DFT results

K6PAs in P-6m2 was studied in DFT-LDA (remark: doubtful: the gap is so narrow that the bands may be crossed or inverted), where its calculated minimum vertical band gap equals 0.112 eV.